Calculated properties

Task: estimate the RPBE//rev-vdW-DF2 result for the reaction Ru(EtCp)(dmpd)* + H* → Ru(dmpd)* + EtCpH* on Ru(10-15) (EtCpH: 1-ethylcyclopentadiene, dmpd: 2,4-dimethylpentadienyl) (remark: the path may rise further; the barrier may be far too high, as the path may not begin at the reactant's lowest pose; only an estimate, as no saddle converged).
Answer: E$_{a}$ relative to separately adsorbed reactants 2.04 eV

Q: What does RPBE//rev-vdW-DF2 give for the surface step MoHOF$_{3}$* + H* → MoOF$_{3}$* + H$_{2}$* on the (110) face of molybdenum (remark: only an estimate, as no saddle converged)?
A: The E$_{a}$ relative to separately adsorbed reactants is 0.86 eV.

Q: What does r2SCAN+rVV10//rev-vdW-DF2 give for the reaction Rh(EtCp)(cod)* + O* → Rh(cyclo[CCH2CH2CHCHCH2CH2CH])(EtCp)* + OH* on Rh(211) (cod: 1,5-cyclooctadiene) (remark: the same calculation in rev-vdW-DF2 missed its lab check; the barrier may be far too high, as the path may not begin at the reactant's lowest pose; the slab's lower magnetic state isn't used)?
A: The E$_{a}$ relative to separately adsorbed reactants is 0.90 eV.

Q: What does r2SCAN+rVV10//rev-vdW-DF2 give for the reaction Ir(MeCp)(chd)* + O* → Ir(chd)* + cyclo[C(CH3)(O)CHCHCHCH]* on Ir(111) (chd: 1,3-cyclohexadiene) (remark: the same calculation in rev-vdW-DF2 missed its lab check; the path may rise further; only an estimate, as no saddle converged)?
A: The E$_{a}$ relative to separately adsorbed reactants is 0.61 eV.